Computed values

We ran harmonic transition-state theory on r2SCAN+rVV10//rev-vdW-DF2 on the reaction NiCl2* + H* → NiCl* + HCl* on the Ni/Si-terminated NiSi(111) surface (remark: the same calculation in rev-vdW-DF2 missed its lab check on barriers; the saddle is only one stage's, and another may be higher; DFT didn't follow the whole path) and found that its base-10 logarithm of the per-site reverse rate constant in s⁻¹ at 300 °C and unit coverages is 12.6. When MoF4* → MoF3* + F* on Mo(111) is calculated with harmonic transition-state theory on r2SCAN+rVV10//rev-vdW-DF2 (remark: the same calculation in rev-vdW-DF2 missed its lab check on barriers; no saddle, as the path falls straight to the products; a reactant or product has no intact minimum), the base-10 logarithm of the per-site reverse rate constant in s⁻¹ at 300 °C and unit coverages is 5.2.